Computed values

CuZnGaTe3 (Cm) was studied in HSE06, where its computed energy band gap equals 1.11 eV.
Within HSE06, InGeTe (R-3m) is found to have a volume of 33.0 A^3/atom.
Within r²SCAN+U, ZnNiGeO4 (P4122, #91) is found to have a density of 6.06 g/cm³ and an energy relative to the most stable decomposition products of -27 meV/atom.
CdZn3S4 (cadmium zinc sulfide) (I-42m, #121) (temperature: 300, mass of: Cd, mass: 65.4) was studied in Boltzmann equation in r²SCAN, with Cd's mass set to 65.4, where its average lattice thermal conductivity at 300 K (BTE, r2SCAN) with the atomic mass of one element changed equals 20.81 W/m·K, its largest principal value of the r2SCAN BTE lattice thermal conductivity tensor at 300 K with the mass of one element artificially altered equals 20.99 W/m·K, its lowest directional κ_L at 300 K (r2SCAN, phonon BTE, mass of one element altered) equals 20.47 W/m·K, its r2SCAN-BTE phonon thermal conductivity anisotropy factor (highest/lowest direction) at 300 K after changing the atomic mass of one element equals 1.03, its isotopically pure average lattice thermal conductivity at 300 K (r2SCAN, BTE, one element's mass changed) equals 21.97 W/m·K and its mean relative phonon linewidth at 300 K (BTE, r2SCAN, one element's mass changed) equals 1.77 %.
Within r2SCAN, ScCoNiSi3 (scandium cobalt nickel silicide) (I4/mmm, #139) (spin-orbit: if heavy) is found to have a ρ(300 K) for 8 nm × 8 nm wire (r2SCAN, SOC-corrected where applicable) of 45.6 μΩ cm.
Within r²SCAN+rVV10, the (100) surface of GeAsTe (C2/m) is found to have an E_surf of 0.20 J/m2.
Within an index that was given by hand, LaMn2Si2 (I4/mmm) (gap: HSE06) (remark: with an index that was given by hand) is found to have a mask's best-focus shift between two pitches of 14.2 nm, a thickness giving an optical density (OD) of 3 at a wavelength of 193 nm of 53 nm, a dense-line contrast of the mask of 92.2 %, an index of refraction of the film at 193 nm of 0.93 and a film extinction coefficient at 193 nm of 2.14.
The (1 1 0) face of Rh3CuAl2 intermetallic (P4/mmm, #123) was studied in r2SCAN, where its vacuum work function equals 4.85 eV.
Within Meep, on r²SCAN+rVV10, double perovskite LiSr2ReO6 (I4/m, #87) (gap: own, wavelength: 2000, pitch: 900, height: 1000) is found to have an efficiency of one zone of a flat lens at a wavelength of 2000 nm of 50.8 %.
CrB-type yttrium monosilicide (Cmcm, #63) was studied in r2SCAN, where its net spin moment equals 0.00 μ_B/atom.
Cr2SnSeO8 (Cmmm) (temperature: 300) was studied in HSE06 (remark: without scattering by spins), where its κ_L along the highest-κ_L direction (BTE, HSE06, 300 K) equals 41.38 W/m·K, its Tr(κ_L)/3 of the isotope-pure crystal at 300 K from the phonon Boltzmann equation with HSE06 equals 32.28 W/m·K, its lattice thermal conductivity κ_a at 300 K (Boltzmann transport, HSE06 hybrid functional) equals 32.20 W/m·K, its bb component of the lattice thermal conductivity tensor at 300 K (BTE with HSE06 force constants) equals 20.06 W/m·K and its phonon thermal conductivity along c at 300 K from Boltzmann transport calculations with the HSE06 hybrid functional equals 41.38 W/m·K.
Y2Zn17 intermetallic (R-3m, #166) was studied in PBEsol, where its density equals 7.43 g/cm³, its energy relative to the most stable decomposition products equals -12 meV/atom and its Fermi-level density of states equals 0.22 per eV per atom.
Within r2SCAN, TaZn3 (Pm-3m) is found to have a shear modulus of 83 GPa and a modulus of elasticity of 210 GPa.
Within r²SCAN, harmonic, RbNbTeO6 (Imma, #74) is found to have a lowest zone-center optical phonon frequency from r2SCAN (imaginary modes shown as negative) of -92 1/cm, a r2SCAN maximum zone-center phonon frequency without the nonanalytic correction of 905 1/cm, a r2SCAN frequency of the softest cell-doubling mode (imaginary shown as negative) of -83 1/cm, a wavenumber of the largest imaginary mode at the r²SCAN level (written as negative, 0 if absent) of -92 1/cm and an ω_max (r2SCAN) of 917 1/cm.
Within r²SCAN+U, ZnCoFe4O8 (zinc cobalt iron oxide) (F-43m, #216) is found to have a volume of 10.8 A^3/atom.
Within r²SCAN, with independent particles, Ba2GdReO6 (barium gadolinium rhenium oxide) (Fm-3m, #225) is found to have a film extinction coefficient at 193 nm of 0.39, an index of refraction of the film at 193 nm of 2.45 and a thickness giving an optical density (OD) of 3 at a wavelength of 193 nm of 267 nm.